Zn interface diffusion at the Cu(111) ∥ α-Al2O3(0001) CSL interface (Al-terminated), 13:4 lattice match, 13.9° rotation, strains of -4.2% and -4.2% in Al2O3 by r2SCAN meta-GGA (remark: this method missed its lab check; an idealized interface; metastable, as the host can rebuild around the defect; the cell's two interfaces act on each other across the thin layer) → energy of the pair of substitutional Zn and a vacancy on Cu sites above the most stable state of Zn there 0.14 eV, energy of the Zn interstitial or interstitialcy above the most stable state of Zn there 0.71 eV